Calculated properties

formula & space group & system & lab value & method & result \\
\hline
tantalum monoarsenide(100) surface & I4$_1$md, tetragonal & 8.7 Å thick film & - & PBE & mean distance to the nearest neighbour 2.582 Å; distance between the film's outermost nuclei 7.168 Å; shortest distance between two atoms 2.446 Å \\
roquesite (copper indium disulfide) & - & (110) slab, 7.8 Å thick film & CuInS2 (chalcopyrite, I-42d): electron affinity 4.04 eV & PBEsol & electron affinity 4.40 eV \\